Simulation summary

tetragonal ordered Hf$_{0.75}$Zr$_{0.25}$O$_2$ (P$\bar{4}$2m), -1% uniaxial strain along [001]; PBEsol; volume per atom: 10.9 A^3/atom